Compound & Space group & System & Functional & Remark & Result \\
\hline
3C-SiC (F-43m) with Al on 0.926% of the Si sites (4.5×10²⁰ cm⁻³) & - & periodic array of neutral dopants, at the undoped r2SCAN lattice, no spin-orbit coupling & TASK on r²SCAN geometries & not checked against measurements & shift of the valence band edge on doping (aligned at the host's cores) 0.046 eV; spectral weight kept by the valence band edge 92 %; share of the valence band edge on Al 1.1 %; shift of the conduction band edge on doping (aligned at the host's cores) 0.025 eV; spectral weight kept by the conduction band edge 100 %; share of the conduction band edge on Al 0.4 % \\
rocksalt-structured Al0.67Sc0.33N with 2.08% of its cation sites taken by Mg and 2.08% by Ti & - & stress-free, Al30Sc16TiMgN48 SQS supercell, one configuration & r²SCAN+rVV10 & - & effective coordination number of Al 5.8; mean bond length of Al 2.071 Å; effective coordination number of Sc 5.9; mean bond length of Sc 2.163 Å; effective coordination number of Mg 5.9; mean bond length of Mg 2.153 Å \\
Sn(NMe2)4 adsorbed on bare monoclinic ZrO2(-111) & - & coverage 0.75 × 10¹⁴ cm⁻², molecular state & r²SCAN+rVV10 & - & net Bader charge on the adsorbate 0.05 e; vacuum level shift on adsorption -0.31 eV \\
chlorine-passivated Si(100)-2×1 surface with a single Cl on every dimer atom & - & C atom (in C2H6In; bonded to 3 H and In; one of 2 alike) of reacted InMe3 (split into C2H6ClIn (with Cl from the slab, with no bond to the surface) and CH3 (on Si)), coverage = 0.85/nm2 & r²SCAN on r²SCAN+rVV10 geometries & other products may be lower & Bader charge of C (ground state) -0.41 e; Bader charge of C (with the core hole, counting its charge) -1.21 e; adsorbate's gain of Bader electrons with the core hole (which overstates the charge transfer) 0.18 \\
P-doped 4H-SiC (P6₃mc, 1.3×10²¹ cm⁻³, 2.78% of C sites substituted) & - & periodically repeated neutral dopants, h site coordinated by 4 Si, r2SCAN lattice constants of the pristine host, site symmetry 3m, no SOC & HSE06 on r²SCAN geometries & this method missed its lab check; another form is close in energy, and other methods may prefer it & Fermi level above the valence band edge 3.312 eV; optical effective mass of the electrons 0.432 m_e; unscreened plasma energy 2.07 eV \\
gas-phase reaction Ru(CO)4(NH3) → Ru(CO)4 + NH3 & - & - & a collision-limit estimate on ωB97M(2)//PBE0-D3(BJ) & not checked against measurements & log10 of an upper bound on the high-pressure rate constant in s⁻¹ (200 °C) 7.5; log10 of an upper bound on the high-pressure rate constant in s⁻¹ (300 °C) 9.3; log10 of an upper bound on the high-pressure rate constant in s⁻¹ (400 °C) 10.6 \\
gas-phase addition of H2 to MoO2Br2 to form Mo(OH)2Br2 & - & - & transition-state theory with Eckart tunneling on ωB97M-V//ωB97X-D3(BJ) & not checked against measurements; needs a change of spin, so may be far slower; may be far slower at low pressure; a path in another spin may be far faster & log10 of the rate constant in cm³ molecule⁻¹ s⁻¹ (100 °C, singlet path, high-pressure limit) -40.2; log10 of the rate constant in cm³ molecule⁻¹ s⁻¹ (200 °C, singlet path, high-pressure limit) -35.4; log10 of the rate constant in cm³ molecule⁻¹ s⁻¹ (300 °C, singlet path, high-pressure limit) -31.7; log10 of the rate constant in cm³ molecule⁻¹ s⁻¹ (400 °C, singlet path, high-pressure limit) -28.9 \\
the reaction NH3* + Cl* → NH2* + HCl* on Si-terminated tetragonal MoSi2(112) & - & - & r²SCAN+rVV10//rev-vdW-DF2 & the same calculation in rev-vdW-DF2 missed its lab check; a lower minimum lies just before the saddle & activation barrier from the separately adsorbed reactants 1.33 eV \\
SiI2CH3_ads → SiICH3_ads + I_ads on silicon-terminated TaSi2(10-12) & - & - & harmonic transition-state theory on optB88-vdW//rev-vdW-DF2 & the same calculation in rev-vdW-DF2 missed its lab check on barriers & log10 of the forward rate constant in s⁻¹ (200 °C) 11.6; log10 of the forward rate constant in s⁻¹ (300 °C) 11.8; log10 of the forward rate constant in s⁻¹ (400 °C) 12.0 \\
tetragonal CuAl2 (copper dialuminide) & I4/mcm, No. 140 & randomly distributed C interstitials, N_defects/N_sites = 6.2/100, static ions, directional average & PBEsol + Kubo-Greenwood & not checked against measurements & residual resistivity 55.7 μΩ cm; residual resistivity per defect concentration 9.0 μΩ cm per % of sites \\
low-density SiO2 glass & - & one H2 molecule, at one supercell's bottleneck, ringed by 10 Si and 10 O atoms and centred 2.84 Å from the nearest atom of the empty host, with a closest H–O contact of 2.56 Å & r²SCAN+rVV10 & not checked against measurements; the glass is a bond-switching model; the top is approximate, as no saddle converged & barrier to permeation (highest point of the easiest path through the glass, relative to the free gas) -0.05 eV; barrier to diffusion (highest point of the easiest path through the glass, relative to the lowest site) 0.05 eV; zero-point correction to the barrier to permeation 0.05 eV \\
Mn at the Σ5 (310)[001] symmetric tilt grain boundary in fcc Cu & - & substituting for Cu, 1.24 solute atoms per nm² & r²SCAN + Landauer transport & this method missed its lab check on pure metals' clean boundaries; the functionals differ widely on the added resistance; what a magnetic solute adds depends strongly on the functional; may not be converged & specific resistance added to the clean boundary's 0.011 fΩ m²; specific resistance 0.164 fΩ m²; mean electron reflection probability 15.8 %; Landauer conductance per area 0.9639 ×10¹⁵ S/m² \\
reactant complex for gas-phase oxidative addition of HI to Ru(CH2CHCHCH2)(CO)2 to give RuH(CH2CHCHCH2)I(CO)2 & - & spin multiplicity 1 & r²SCAN-D4//ωB97X-D3(BJ) & not checked against measurements & enthalpy at 298 K relative to the separated reactants -61.1 kJ/mol \\
tetragonal (P42/nmc) Hf0.5Zr0.5O2 & - & clamped to the polar phase's (001) plane at +1% biaxial strain, in its own lowest orientation, one quasi-random Hf16Zr16O64 cell & HSE06 on r²SCAN+rVV10 geometries & the same calculation in r2SCAN+rVV10 missed its lab check & energy relative to the polar Pca21 film 61.4 meV per formula unit \\
gaseous Si(vinyl)2 & - & name: divinylsilicon & binary-encounter-Bethe (BEB) theory on Hartree-Fock orbitals with an ωB97M-V threshold & not checked against measurements & total electron-impact ionization cross section at 10 eV 0.576 Å²; total electron-impact ionization cross section at 12 eV 1.57 Å²; total electron-impact ionization cross section at 15 eV 3.34 Å²; total electron-impact ionization cross section at 20 eV 6.22 Å²; total electron-impact ionization cross section at 30 eV 10.2 Å²; total electron-impact ionization cross section at 50 eV 13.2 Å² \\
monoclinic hafnium oxide & P21/c, No. 14 & Si-for-Hf substitution neighboring a N-for-O substitution (Si_Hf–N_O), charge +2, spin 1/2, on the O site with 3 Hf at a mean 2.08 Å, about C1 symmetry, nucleus: N with 1 O at 1.36 Å, 1 Si at 1.82 Å and 1 Hf at 2.22 Å, part of the defect and with the most spin & PBEsol on HSE06 geometries & - & isotropic ¹⁴N hyperfine coupling a 25.2 MHz; axial ¹⁴N hyperfine coupling b (A∥ = a + 2b) 36.6 MHz; net spin on the atom (in its Voronoi cell) 0.672 electrons \\
Y in place of Hf paired with a vacancy of O at the 180° domain wall on (010) in polar orthorhombic (Pca21) HfO2 & - & with the tetragonal pattern reversed and the polar layers in register, which is locally Pbca, charge +1, defect at (0, 0, 0) and (0.25, -0.25, 0.25) of the non-polar parent's cell, 3-fold O site, one defect per 53 Å² of wall & r²SCAN+rVV10 & not checked against measurements; uncorrected for its images' field, which can attract the wall & binding energy to the wall (positive if they attract) -0.031 eV; size of its energy difference between the two domains 0.236 eV \\
C2H4/Mo(111) & - & - & rev-vdW-DF2 & - & zero-point energy change on adsorption -0.01 eV; net Bader charge on the adsorbate -0.73 e; work function change on adsorption (one adsorbate per 1.2 nm²) -0.22 eV; highest harmonic wavenumber of the adsorbate 2998 cm-1 \\
Ti(N(CH3)2)3Cp adsorbed on Al-terminated γ-TiAl(110) & - & - & optB88-vdW//rev-vdW-DF2 & the same calculation in rev-vdW-DF2 missed its lab check & formation energy (against Ti(N(CH3)2)3Cp(g)) -1.19 eV; formation energy (against Ti(s), CH4(g), NH3(g) and H2(g)) 7.86 eV \\
HfN & Fm-3m & in tension along [100], other stresses relaxed & RPBE & past the first instability in r2SCAN & true tensile stress (at 8.8% tensile strain) 24.9 GPa; true tensile stress (at 10% tensile strain) 25.0 GPa; true tensile stress (at 12.5% tensile strain) 24.8 GPa; true tensile stress (at 15% tensile strain) 23.8 GPa \\
BCl2 on the hydroxylated (0001) face of alpha-phase Al2O3 bearing 15.3 bridging OH nm⁻² & - & coverage 0.73 × 10¹⁴ cm⁻², molecular state & ωB97M-V//r²SCAN+rVV10 & not checked against measurements & adsorption energy (negative if bound) -1.68 eV \\
AbBcA BaCcB-stacked α-In2Se3 bilayer with the fourfold-coordinated sides facing outward & - & registry given bottom first, anions in caps, applied E_z = D/ε0 with z pointing up, frozen ions & HSE06 on r²SCAN+rVV10 geometries & not checked against measurements & computed band gap at -2 V/nm 1.222 eV; computed band gap at 0 V/nm 1.369 eV; computed band gap at 2 V/nm 1.236 eV \\
reaction Zr(CH3)* → Zr* + CH3* on Si-terminated ZrSi2(021) (axes c < a < b) & - & - & harmonic transition-state theory on RPBE//rev-vdW-DF2 & an earlier saddle may be higher & log10 of the forward rate constant in s⁻¹ (200 °C) 8.2; log10 of the forward rate constant in s⁻¹ (300 °C) 8.8; log10 of the forward rate constant in s⁻¹ (400 °C) 9.1; log10 of the backward rate constant in s⁻¹ (300 °C, per site at unit coverages) 8.9 \\
the Si vacancy on Pd-terminated Fe2P-type Pd2Si(10-11) & - & ideal cut, lowest-energy termination & RPBE & not checked against measurements; a lower form of the defect may exist; the crystal distorts easily, so it may depend on the cell & effective formation energy (against the bulk, stoichiometric crystal at 300 °C) 0.35 eV \\
Co(0001) (clean surface) & - & ordered monolayer of the carboxylic acid C7H6O2 (R-COOH → RCOO* + ½ H2, R = phenyl), surface density 4.76 molecules per nm², 2 in each cell & optB88-vdW on rev-vdW-DF2 geometries & not checked against measurements; uncertain by about 0.2 μB & change in the ferromagnetic slab's spin moment on coating -0.1 μB per molecule \\
cubic Au (gold) & Fm-3m, No. 225 & - & PBEsol + non-self-consistent spin-orbit coupling on rescaled r²SCAN geometries & not checked against measurements & bulk ballistic conductance per area at 300 K (along [011]) 0.917 ×10¹⁵ S/m² \\
AlN (aluminum nitride) & - & Al monovacancy neighboring a Zr-for-Al substitution (V_Al–Zr_Al), lowest formation energy configuration for each q & HSE06 & not checked against measurements & lowest principal value of the elastic dipole (positive if it expands the crystal) (charge -1, Fermi level at the valence band top) -3.6 eV; middle principal value of the elastic dipole (positive if it expands the crystal) (charge -1, Fermi level at the valence band top) 23.1 eV; highest principal value of the elastic dipole (positive if it expands the crystal) (charge -1, Fermi level at the valence band top) 24.5 eV \\
O3(ads) on clean Ir(111) & - & coverage 0.98 × 10¹⁴ cm⁻², molecular state & r²SCAN+rVV10 & this method missed its lab check; at best metastable, as a reacted form is lower in r2SCAN+rVV10 & adsorption energy (negative if bound) -2.91 eV \\
Hf0.5Zr0.5O2:Sb (Pca2₁, 6.25% cation-site substitution, 1.56% of O sites vacant for charge balance) & - & zero stress, single Hf15Zr15Sb2O63 SQS, single domain, axis 1 ∥ long axis, axis 3 ∥ P (fluorite reference) & r²SCAN+rVV10 & - & clamped-ion piezoelectric constant e33 0.65 C/m²; internal-strain part of the piezoelectric constant e33 -1.95 C/m²; clamped-ion elastic constant C33 420 GPa \\
gas-phase reaction GeEt3 → GeEt2 + Et & - & - & a collision-limit estimate on ωB97M(2)//PBE0-D3(BJ) & not checked against measurements & log10 of an upper bound on the high-pressure rate constant in s⁻¹ (200 °C) -1.8; log10 of an upper bound on the high-pressure rate constant in s⁻¹ (300 °C) 2.0; log10 of an upper bound on the high-pressure rate constant in s⁻¹ (400 °C) 4.6 \\
the aqueous oxidation of the Si-Si bond of Si(OH)-Si at a corner of a ten-atom cage cut from silicon and capped with H, as on a (111) face (a cluster model of silicon) by peracetic acid & - & 3 further explicit waters, etchant at 1 mol/L, multistep oxidation & LC-ωPBE-D3(BJ)/SMD//B3LYP-D4 & this method missed its lab check & Gibbs energy of the reactant complex relative to the separated reactants (25 °C) 14.2 kJ/mol; Gibbs energy of the first transition state relative to the separated reactants (Si-O forms and 2 H transfers, 25 °C) 75.5 kJ/mol; Gibbs energy of the intermediate relative to the separated reactants (adduct, 25 °C) 79.5 kJ/mol; Gibbs energy of the second transition state relative to the separated reactants (Si-O forms, Si-Si breaks and O-O breaks, 25 °C) 110.2 kJ/mol; Gibbs energy of the product complex relative to the separated reactants (25 °C) -479.0 kJ/mol \\
reaction Ta((CH3)3CNH)(NH)* → Ta((CH3)3CNH2)N* on N-terminated ε-TaN(10-11) & - & - & rev-vdW-DF2 & this method puts whole depositions too far uphill & reaction energy (each species adsorbed separately) 0.44 eV \\